crystal  space group  case  theory  remark  result
CdZn2SSe2  I-4m2, #119  -  PBEsol+D3  -  V/N 23.0 Å^3/atom
HfPdIn  P63/mmc  -  r2SCAN  -  ρph(300 K) in the ab plane 47.14 μΩ-cm; c-axis electron-phonon resistivity at room temperature 13.22 μΩ-cm; electron-phonon coupling constant λ 0.546; electron mean free path at room temperature 4.893 nm
Ta4Au  Fmmm, #69  -  EAM (force field)  doubtful: it relaxed to a cell whose proportions differ from the given one's by over 8%  bulk modulus K 168 GPa
Sn3SiO8  R-3, #148  -  PET-OMat-S (machine-learned potential)  -  G_VRH 111.0 GPa; Young's modulus E in the Hill approximation 284.2 GPa; stiffness matrix element C11 391.5 GPa; stiffness matrix element C12 160.0 GPa; stiffness matrix element C13 104.2 GPa; stiffness matrix element C33 424.1 GPa
HfTa2N  P4/nmm, #129  under 6 GPa pressure  r2SCAN  -  V/N 14.7 Å^3/atom
Mg2BeHgS4  R3m, #160  -  AM05  -  calculated Eg 1.25 eV
RbInAsH  P3m1, #156  -  PET-OMat-S (machine-learned potential)  -  heat of formation -0.32 eV per atom
CaAgSeCl  R-3m, #166  -  optB88-vdW  doubtful: it relaxed to a cell whose proportions differ from the given one's by over 8%  lowest optical phonon frequency at Γ (imaginary shown as negative) 60.14 1/cm
CdIn2PbO6  R3, #146  -  SevenNet-l3i5 (machine-learned potential)  -  bulk modulus K 129 GPa
Cd3ZnTe4  Amm2, #38  under uniaxial strain of +1.5% in the [100] direction  HSE06  -  unit-cell edge length a 4.629 Å; unit-cell parameter b 9.135 Å; cell parameter along the c axis 12.82 Å; calculated density 5.593 g/cm³; mean nearest-neighbor separation 2.759 Å; shortest Te–neighbor distance in the first coordination shell 2.690 Å
Sn4SSe2Te  P2/m, #10  -  LDA  -  bulk modulus K 57 GPa
NiAs-type aluminum monophosphide  P63/mmc, #194  -  GFN1-xTB (tight binding)  -  V/N 17.6 Å^3/atom
ZrGa2  P6/mmm  -  PET-OMat-S (machine-learned potential)  -  heat of formation -0.46 eV per atom
Mg5SSe4  I4/mmm, #139  -  BEEF-vdW  -  V/N 20.5 Å^3/atom
Hf3ScTi4As4  I4mm  on the lattice of Hf3ScTi4P4  r2SCAN  -  mean nearest-neighbor separation 2.632 Å; average As-site bond length (9 nearest neighbors) 2.662 Å
Al3P2As  P-4m2, #115  under 4 GPa pressure  PBEsol  -  lowest optical phonon frequency at Γ (imaginary shown as negative) 70.68 1/cm; isotropic average of the lattice thermal conductivity tensor at room temperature 31.90 W m⁻¹ K⁻¹; phonon thermal conductivity perpendicular to the c-axis at room temperature 37.21 W m⁻¹ K⁻¹; phonon thermal conductivity along the c-axis at room temperature 21.29 W m⁻¹ K⁻¹; isotopically pure lattice thermal conductivity κ_pure at room temperature, averaged over x, y and z 31.90 W m⁻¹ K⁻¹